Calculated properties

Formula & Case & Method & Remark & Out-of-plane electric field in the film (negative if it opposes the polarization) [MV/cm] \\
\hline
a shorted capacitor of polar (Pca21) Hf0.5Zr0.5O2 (001) between RuAl(110) electrodes & 8 cation planes thick, ordered alloy, CsCl-type RuAl strained to fit the film, abrupt single-domain model, polarization counted from cubic fluorite, with 1 O removed for each outermost cation at its top interface, polarized away from the top interface & PBEsol on r2SCAN+rVV10 geometries & not checked against measurements & 1.6 \\
metal-ferroelectric-metal stack of (001)-oriented Pca2_1 Hf0.5Zr0.5O2 and Si-terminated CoSi2(001) at zero bias & 8 cation planes thick, ordered alloy, fluorite-type CoSi2 strained to fit the film, abrupt single-domain model, polarization counted from cubic fluorite, with 1 O removed for each outermost cation at its top interface, polarized away from the top interface & r2SCAN+rVV10 & not checked against measurements; the electrode is strained by up to 5.1% & 0.6 \\